First-principles data

dissociative electron attachment to gas-phase SnH2F yielding SnH2⁻ + F was studied in ωB97M-V//ωB97X-D3(BJ) (remark: not checked against measurements), where its thermochemical threshold energy at 0 K equals 2.73 eV.
Within DFT (LDA), a (111) superlattice of perovskite SrTiO3 and CaHfO3 (3 and 1 cation planes in turn, stress-free, space group R3, pseudocubic axes a ≤ b ≤ c, single domain at 0 K and fixed strain) (remark: the same calculation in r2SCAN+rVV10 missed its lab check; the cell is polar, so this may be a frozen ferroelectric's response; omits the quantum motion that keeps real SrTiO3 non-polar) is found to have a lowest principal static permittivity of 61.8, a middle principal static permittivity of 62.3 and a highest principal static permittivity of 62.7.
the aqueous cleavage of the Sn-O bond of Sn(OH)3-OZn(OH)(H2O)2 (a cluster model of an oxide of In, Ga, Zn or Sn, such as IGZO or ITO) by OH⁻ (3 additional explicit water molecules, 1 M etchant, hydrolysis) was studied in ωB97M-V/C-PCM//B3LYP-D4 (remark: this method missed its lab check; the change with temperature is unreliable; the metal has fewer neighbors than in many solids, so may react far more easily than its film; the metal may hold too few waters; ωB97M-V's barriers on metals are below measured ones; forms with a further bridge, which can be much lower, were left out), where its log10 of the Eyring rate per bond in s⁻¹ (80 °C, 1 mol/L of etchant) equals 5.1.
Within HSE06 on r2SCAN geometries, a Zn atom (bonded to 4 O; 3.90 Å from the defect) at interstitial H (charge -1; as H on metal; nearest metals In at 1.9 Å, Zn at 2.0 Å, In at 2.0 Å, Ga at 3.2 Å and In at 3.5 Å) in amorphous In-Ga-Zn oxide (In:Ga:Zn = 4:1:1) (remark: such values missed their lab check; a learned potential made the glass; usually not the lowest form at this charge) is found to have a quadrupole coupling C_Q of ⁶⁷Zn of 47.4 MHz.